Computed values

When CoMnSe3 in P6322 is calculated with r2SCAN+rVV10, the volume per atom is 19 A^3/atom.
We ran DFT (r2SCAN) on PtSn3Ta2 in P3m1, trigonal and found that its volume per atom is 24 A^3/atom.